{"compound": "GeIn2N4Zn", "space_group": "Pm", "method": "RPA@r²SCAN", "enthalpy of formation [eV/atom]": -0.1}
{"compound": "hexagonal B2Ta", "method": "rev-vdW-DF2", "enthalpy of formation [eV/atom]": -0.7, "observed": "formation enthalpy = -209.2 kJ/mol (hexagonal, 298 K)"}
{"compound": "BrClV", "space_group": "P3m1", "method": "r²SCAN+D3(BJ)", "remark": "not the ground state", "enthalpy of formation [eV/atom]": -1.6}
{"compound": "W2Mo intermetallic", "space_group": "P4/mmm", "method": "DFT-HSE06", "enthalpy of formation [eV/atom]": 0.0}
{"compound": "BaAu2Cu3 intermetallic", "space_group": "P6/mmm", "method": "DFT-r2SCAN", "enthalpy of formation [eV/atom]": -0.2}
{"compound": "calcium zinc phosphide (Ca3Zn2P4)", "space_group": "C2/m", "method": "DFT-r2SCAN", "enthalpy of formation [eV/atom]": -1.0}
{"compound": "lanthanum copper phosphide (LaCuP)", "space_group": "I41md", "method": "r²SCAN+SOC", "enthalpy of formation [eV/atom]": -1.1}
{"compound": "barium calcium hydride (Ba2CaH6)", "space_group": "P-3m1", "method": "revTPSS", "enthalpy of formation [eV/atom]": -0.6}
{"compound": "BaClO", "space_group": "C2/m", "method": "rVV10", "enthalpy of formation [eV/atom]": -2.4}
{"compound": "AlCu2GaSTe3", "space_group": "P1", "method": "DFT-r2SCAN", "enthalpy of formation [eV/atom]": -0.5}
{"compound": "LiKHgTe", "space_group": "F-43m", "method": "DFT-PBEsol", "enthalpy of formation [eV/atom]": -0.6}
{"compound": "AlGa4N2P2Sb", "space_group": "Imm2", "method": "PET-MAD-S 1.6 (machine-learned potential)", "enthalpy of formation [eV/atom]": -0.3}